* Ga2AlP3 in P3m1, #156: GFN1-xTB (tight binding) volume 22.1 Å³ per atom
* C13H10N4O5 in C2, #5: HSE06+D3 calculated smallest direct gap 3.058 eV